First-principles data

Formula  Symmetry  System  Method  Remark  Result  measured
amorphous oxide with a metal composition of In:Ga:Zn = 1:2:1  -  Zn atom (neighbours O at 1.87, 1.95 and 1.96 Å; nearest metal Ga at 2.98 Å; 1.88 Å from the defect) at an O vacancy (charge +1; the missing O was bonded to 2 Ga and 1 Zn; nearest metals Ga at 1.9 Å, Zn at 1.9 Å, Ga at 1.9 Å, Ga at 3.1 Å and Ga at 3.3 Å)  HSE06 on r2SCAN geometries  not checked against measurements; a learned potential made the glass; the structure isn't a minimum in HSE06; the isotropic part lacks core polarization; this form is never the stable one in HSE06  isotropic ⁶⁷Zn hyperfine coupling 38.3 MHz; principal ⁶⁷Zn hyperfine value (smallest in size) 31.6 MHz; principal ⁶⁷Zn hyperfine value (middle in size) 33.5 MHz; principal ⁶⁷Zn hyperfine value (largest in size) 49.7 MHz  -
gaseous Mo(OOSi(OSiH3)3)Cl4  -  -  ωB97X-D3(BJ)  -  dipole moment 3.28 D  -
a-HfO2 on monolayer MoS2  -  O atom (bonded to 3 Hf at 2.03 to 2.10 Å; 6.3 Å into the amorphous HfO2 from the interface) in a stack  HSE06 ΔSCF on HSE06+D3(BJ) geometries  atoms' shifts narrowly missed their lab check; one small model of the interface  core-level O 1s binding-energy shift (relative to the mean line inside the amorphous HfO2) -0.02 eV  -
otherwise H-saturated Ge(110)  -  reaction Al(CH3)3(g) → Al(CH3)2* + CH3* (dissociative adsorption) at two bonded surface atoms (bare Ge and bare Ge), surface supercell of 1.36 nm²  r2SCAN+rVV10  -  length of the new Al-Ge bond in the product 2.49 Å; length of the new C-Ge bond in the product 1.97 Å  -
clean (111) facet of Cu  -  reaction Ru(EtCp)2 → C14H17Ru* + H* (by C-H scission; Ru(EtCp)2 = bis(ethylcyclopentadienyl)ruthenium) at a full inhibitor layer of 2,2,6,6-tetramethyl-3,5-heptanedione (enol) (bound by Hthd → C11H19O2* + ½ H2; 1.3 per nm²), less one molecule per cell,, 1.48 nm² supercell, gas pressure 10 Pa  transition-state theory on rev-vdW-DF2//r2SCAN+rVV10  not checked against measurements; an unconfirmed saddle; no path to this product was searched; the inhibitors move aside, over an unknown barrier; with estimated vibrations  log10 of the reverse rate constant in s⁻¹ (250 °C) 1.3  -
W-doped InGaZnO4 (R3m, 25% of Zn sites substituted, 3.1×10²¹ cm⁻³)  -  periodically doped crystal, Ga and Zn segregated by layer, neutral dopants in a C_s configuration, cell held at the pristine r2SCAN size and shape, no spin-orbit interaction  LAK on r2SCAN geometries  not checked against measurements; another form is close in energy, and other methods may prefer it; its carriers are neither clearly free nor bound; the valence band edge is ill-defined  shift on doping of the lowest level into which the valence band edge splits (majority spin) -0.976 eV; spectral weight of the lowest level into which the valence band edge splits (majority spin) 9 %; shift on doping of the second-lowest level into which the valence band edge splits (majority spin) -0.508 eV; spectral weight of the second-lowest level into which the valence band edge splits (majority spin) 13 %; shift on doping of the third-lowest level into which the valence band edge splits (majority spin) -0.467 eV; spectral weight of the third-lowest level into which the valence band edge splits (majority spin) 17 %  -
NiSi  Pnma  (101) surface, outer planes as cut: Ni/Ni/Ni/Ni at depths of 0.0/0.1/1.4/1.5 Å, axes: 5.2 × 3.4 × 5.6 Å  rev-vdW-DF2  not checked against measurements  work function 4.31 eV  NiSi (Pnma): work function 4.84 eV
adsorbed NbCl5 on a fluorinated monoclinic HfO2 (-111) surface carrying 18.3 F atoms per nm²  -  undissociated, 0.76 molecules/nm²  HSE06-D3//r2SCAN+rVV10  not checked against measurements; partly dissociated, with a bond stretched by over 18%; the surface is metastable, as it has a lower form; a bond of the surface opens  adsorption energy (negative if bound) -1.36 eV  -
amorphous oxide with a metal composition of In:Ga:Zn = 1:1:4  -  O atom (bonded to 1 In, 1 Ga and 2 Zn; 2.85 Å from the defect) at interstitial H (charge +1; as a hydroxyl; nearest metals Zn at 2.3 Å, Ga at 2.4 Å, Ga at 2.7 Å, Zn at 2.8 Å and Zn at 3.2 Å)  DFT (r2SCAN)  such values missed their lab check; a learned potential made the glass; includes a lasting rearrangement of the glass  quadrupole coupling C_Q of ¹⁷O -2.29 MHz; field-gradient asymmetry η 0.53  -
HI adsorbed on Ru(0001), with a full layer of H in fcc hollows  -  coverage 0.99 per nm², intact  r2SCAN+rVV10  -  shortest nonbonded distance from adsorbate I to surface Ru 4.12 Å; largest change in I-H bond length on adsorption 0.008 Å  -
SO2 adsorption complex on OH-covered amorphous SiO2, with 4.1 OH groups/nm²  -  undissociated, 0.69 molecules/nm²  r2SCAN+rVV10  one small patch, and a learned potential made the glass; the surface is metastable, as it has a lower form; at best metastable, as a reacted form is lower in r2SCAN+rVV10  net Bader charge on the adsorbate 0.02 e; vacuum level shift on adsorption 0.24 eV  -
surface decomposition of SiBrCl2* to SiBrCl* + Cl* on the Si termination of tetragonal-phase WSi2(112)  -  -  harmonic transition-state theory on r2SCAN+rVV10//rev-vdW-DF2  the same calculation in rev-vdW-DF2 missed its lab check on barriers  log10 of the forward rate constant in s⁻¹ (200 °C) 10.2; log10 of the forward rate constant in s⁻¹ (300 °C) 10.6; log10 of the forward rate constant in s⁻¹ (400 °C) 10.9; log10 of the backward rate constant in s⁻¹ (300 °C, per site at unit coverages) 6.2  -
vapor-phase SiH4 addition to OsO4 producing OsH(O)3(SiH3O)  -  -  CCSD(T)//ωB97X-D3(BJ)  not checked against measurements; its basis overbinds saddles with such heavy atoms, so the barrier is probably too low  activation enthalpy at 298 K (from separated reactants, singlet path) 130.3 kJ/mol  -
fcc Ir(111) with 7.8 nm⁻² of N, randomly deposited and then annealed  -  2-sample average, 102 Å² lateral cell  DFT (r2SCAN)  -  mean Ir-N bond length between added atoms and the substrate 1.97 Å  -
Li2AuIn  F-43m  r2SCAN-optimized geometry  r2SCAN + spin-orbit coupling  -  product ρλ of resistivity and mean free path (constant mean free path) 10.0 ×10⁻¹⁶ Ω m²  -
β-Si3N4  P63/m  O on N's site, on the N site with 3 Si neighbours at a mean 1.74 Å, net spin 1 μB at charge -2 and 0 μB at charge -3, in a metastable form at charge -2  HISS  it has rearranged away from the named sites; one charge is never the lowest (negative U); such values missed their lab check  relaxation energy (charge -2, from the geometry of charge -3) 1.02 eV; Huang Rhys factor (charge -2, from the geometry of charge -3) 16; effective phonon energy (charge -2, along the -2/-3 configuration coordinate) 55 meV; relaxation energy (charge -3, from the geometry of charge -2) 1.03 eV; Huang Rhys factor (charge -3, from the geometry of charge -2) 16; effective phonon energy (charge -3, along the -2/-3 configuration coordinate) 59 meV  -
free-standing (10-11) film of 2 cation layers cut from hexagonal (P-3m1) La2O3  -  indexed with a = 3.9 Å, b = 3.9 Å, c = 6.1 Å, no adsorbates  r2SCAN+rVV10  not checked against measurements; the film left that phase as it relaxed, and what it became depends on the search  mean cation Bader charge in cation layer 1 (counted from the surface, mean of both faces) 2.07 e  -
SiF2 on Ni-terminated δ-Ni2Si(100), axes b < a < c  -  -  rev-vdW-DF2  -  shortest bond from adsorbate Si to surface Ni 2.28 Å; shortest bond from adsorbate Si to surface Si 2.79 Å; longest F-Si bond length within the adsorbate 1.62 Å  -
unsupported (112) nanosheet comprising 8 cationic layers of t-ZrO2 (P42/nmc)  -  indexing cell 3.6 Å × 3.6 Å × 5.2 Å, NH3 uptake of 3 per 37 Å² per side  one-shot HSE06 on r2SCAN+rVV10 orbitals and geometries  not checked against measurements; it may have no barrier to the lower form; some molecules are loosely bound and turn easily; sensitive to the arrangement of H; only metastable; the k-mesh can miss a band edge  ionisation energy (mean of both faces) 5.61 eV; electron affinity (mean of both faces) 0.68 eV; theoretical band gap (counting any surface states) 4.94 eV  -
hydrogenated amorphous silicon carbonitride (a-SiCN:H, 39 at.% H, Si36N22C28H54 cell)  -  reaction Si-C + H2 → Si-H + H-C of one molecule with one Si-C bond, at the saddle point for cleavage of one 1.95 Å bond selected for a low-lying TS, attacked Si coordinated to 2 N and 2 C, departing C to 1 H and 3 Si at 85°, 108° and 122° relative to that bond  r2SCAN+rVV10  the glass is a bond-switching model  Bader charge of the attacked Si 2.87 e; Bader charge of the leaving C -1.94 e; Bader charge of the molecule's attacking H -0.16 e; Bader charge of the transferred H 0.09 e  -
polar orthorhombic (Pca21) HfO2 with La on 6.25% of the cation sites, Y on 6.25% of the cation sites and compensating vacancies on 3.12% of the O sites  -  stress-free, one quasi-random Hf28La2Y2O62 cell, uniform polarization reversal through the tetragonal structure  r2SCAN+rVV10  includes an atom's hop to another site; the tetragonal structure is distorted  volume per cation site (at the transition state) 33.89 Å³; theoretical band gap (at the transition state) 4.54 eV  -
clean (0001) facet of Co  -  reaction Ru(tmm)(CO)3 → C7H5O3Ru* + H* (by C-H scission; Ru(tmm)(CO)3 = tricarbonyl(trimethylenemethane)ruthenium), supercell area of 0.84 nm²  r2SCAN+rVV10  not checked against measurements  reaction energy (from the separated reactants to the adsorbed products) -2.90 eV  -
the reaction CCHCHCHCCC* + O* → CCCHCHCCC* + OH* on Mo(110)  -  -  optB88-vdW//rev-vdW-DF2  the same calculation in rev-vdW-DF2 missed its lab check; the barrier may be far too high, as the path may not begin at the reactant's lowest pose  activation barrier from the separately adsorbed reactants 1.93 eV  -
unpassivated silicon (100) in the p(2×2) tilted-dimer structure  -  C atom (bonded to 3 H and C; one of 2 alike) of intact adsorbed HNEt2, surface concentration Γ = 0.85 nm⁻²  r2SCAN on r2SCAN+rVV10 geometries  -  Bader charge of C (ground state) 0.02 e; Bader charge of C (with the core hole, counting its charge) -1.09 e; adsorbate's gain of Bader electrons with the core hole (which overstates the charge transfer) 0.16; range of the initial-state C 1s shifts over the like atoms (highest less lowest) 0.08 eV  -